Computed values

oxygen on +2%-strained Rh_ML/Ir/Ag(111) by BEEF-vdW (Quantum ESPRESSO) => oxygen adsorption energy (θ = 1/4 ML) -3.59 eV, differential adsorption energy of oxygen on going from 1/4 to 1/2 monolayer -2.83 eV, incremental adsorption energy of O from 1/2 to 1 ML coverage -1.59 eV
Σ = 11 (332) boundary in molybdenum containing one O interstitial at position 2 and one C interstitial at position 3 by PET-MAD (a learned potential) => GB segregation energy E_seg per defect -1.55 eV, excess volume 0.596 Å
B for Si in plane 3 (site 2, with 4 Si as neighbours) at a contact of amorphous Ti0.33Si0.67 on Si, sample 3 by a tunnelling model on r²SCAN (VASP, relaxed) => log₁₀ of contact resistivity ρ_c in Ω-cm² -9.44
Sb hopping along O-Si⁴⁺-O in amorphous SiO2 with an oxygen vacancy (around 105: Si-O-Si 144° and 167°) by HSE06 => formation energy (reference: atom in c-Si) 3.44 eV, E_final − E_initial for the jump -0.628 eV
C_Si defect coordinated to 2 Ge and 2 Si at site 1 in plane 2 of Si0.5Ge0.5/a-Ti0.50(Si,Ge)0.50 junction sample 9 by r²SCAN (our DFT code, on VASP's structure) => energy change on segregation from the bulk 0.0171 eV, electron barrier height shift 0.0279 eV
oxygen on the (111) face of rhodium subjected to +0.6% strain by PET-MAD (a learned potential) => oxygen adsorption energy (θ = 1/4 ML) -2.99 eV, differential adsorption energy of oxygen on going from 1/4 to 1/2 monolayer -2.45 eV, incremental adsorption energy of O from 1/2 to 1 ML coverage -1.40 eV, frequency of the oxygen vibration normal to the surface at 1/4 ML coverage 509 1/cm
a-Mo0.33Si0.67/Si interface model 1 with As_Si in plane 4 (site 1, 4 Si in the first shell) by r²SCAN (VASP, relaxed) => energy change on segregation from the bulk -0.375 eV, electron barrier height shift -0.616 eV, excess volume introduced by the dopant 3.47 Å³
(10-15) grain boundary in ruthenium where O occupies void 3, S replaces the host atom at the spacious site and C replaces the one at the compressed site by PET-MAD (a learned potential) => GB segregation energy E_seg per defect -0.921 eV, interfacial energy of the grain boundary 0.344 J/m^2, excess volume 0.894 Å
O migration step along Si⁰→Si²⁺→NH (NH-for-O substitution) at the interface of SiO2 with (001)-oriented silicon (model B, entry 55, 2.36 Å Si–Si bond, 153° Si–O–Si angle) with +1.0% applied strain by PET-MAD (a learned potential) => formation energy (reference: atom in c-Si) -1.19 eV, E_final − E_initial for the jump 3.95 eV
O2 on bare Au_ML/W(110) (ε = +8%) by PET-MAD (a learned potential, free layers: 2, layers: 4) => O2 dissociation barrier height 0.00 eV, E_ads(O2, dissociative) -1.72 eV
B migration along Si²⁺-O-Si³⁺ at a rough Si(001)/SiO2 interface under +6.0% strain (across site 31, Si-O-Si angle 172°) by PET-MAD (a learned potential) => E_final − E_initial for the jump 0.643 eV, E_mig 1.54 eV
Si/amorphous Ti0.50Si0.50 interface (sample 7) with P in place of Si at site 3 of layer 1 (neighboring atoms: 4 Ti and 2 Si) by HSE06+SOC => energy change on segregation from the bulk -1.42 eV, electron barrier height shift -0.0613 eV
a Σ3(111) grain boundary in Ir with F for its roomy atom, in a 2-fold cell by r2SCAN => GB segregation energy E_seg per defect -1.51 eV, excess volume 1.17 Å, specific resistance AR 0.957 fΩ m²
Ru (10-12) GB with a vacancy at the open site (3× supercell) by PET-MAD (a learned potential) => GB segregation energy E_seg per defect 0.0955 eV, interfacial energy of the grain boundary 1.48 J/m^2, excess volume 0.330 Å
Σ = 3 (110) copper twist boundary with its spacious atomic site and its compressed atomic site both left vacant by PET-MAD (a learned potential) => GB segregation energy E_seg per defect -0.685 eV, excess volume 0.433 Å
a Σ5(310) grain boundary in Cu with C in hole 1 and S for its roomy atom by r²SCAN (our DFT code, relaxing) => GB segregation energy E_seg per defect -0.612 eV, interfacial energy of the grain boundary -0.00917 J/m^2, excess volume 1.48 Å, specific resistance AR 1.239 fΩ m²
AlCl + H3Si–OSiH3 insertion reaction by CCSD(T) at the basis limit => prereactive complex binding energy 13.92 kJ mol⁻¹, E(TS) − E(separated reactants) for insertion 48.98 kJ mol⁻¹, reaction energy ΔE -125.07 kJ mol⁻¹
Sb for Si in plane 3 (site 2, with 1 Ge and 3 Si as neighbours) at a contact of amorphous Ti0.33(Si,Ge)0.67 on Si0.5Ge0.5, sample 4 by r²SCAN (VASP, relaxed) => energy change on segregation from the bulk -0.477 eV, electron barrier height shift -0.385 eV, excess volume introduced by the dopant 8.69 Å³
Σ5(310) grain boundary in iridium with sulfur atoms occupying interstices 1 and 2 by PET-MAD (a learned potential) => GB segregation energy E_seg per defect -1.96 eV, excess volume 1.56 Å
amorphous Ti0.50Si0.50 contact on Si (sample 7) with Sn in place of the Si atom at site 5 in the film (adjacent to 6 Ti and 2 Si) by r²SCAN (VASP, relaxed) => energy change on segregation from the bulk -0.185 eV, electron barrier height shift -0.0536 eV, excess volume introduced by the dopant 3.92 Å³
GeCl2 + H3C–SiH3 insertion reaction by OrbMol (a learned potential, on PBE0 structures) => E(TS) − E(separated reactants) for insertion 157.73 kJ mol⁻¹, reaction energy ΔE -59.61 kJ mol⁻¹
a Σ13(134) grain boundary in Cu with S in hole 1 and O in hole 2 and O for its tight atom by LDA (VASP, on a learned potential's structure) => GB segregation energy E_seg per defect -1.21 eV, interfacial energy of the grain boundary -0.787 J/m^2
Si migration along CH2–Si⁴⁺–O (CH2 substituting for O) at the Si(001)/SiO2 interface (model A, around site 7, Si–O–Si angles 131° and 134°) by PET-MAD (a learned potential) => formation energy (reference: atom in c-Si) 4.74 eV, E_final − E_initial for the jump -1.20 eV
O_ads on Ag(111) covered with one monolayer of Ir by the mean of r²SCAN and BEEF-vdW => oxygen adsorption energy (θ = 1/4 ML) -3.08 eV, differential adsorption energy of oxygen on going from 1/4 to 1/2 monolayer -2.03 eV, incremental adsorption energy of O from 1/2 to 1 ML coverage -1.40 eV, change in work function at a coverage of 1/4 monolayer -0.25 eV, frequency of the oxygen vibration normal to the surface at 1/4 ML coverage 248 1/cm, energy of interchanging the first and second layers of the O-covered surface 0.77 eV atom⁻¹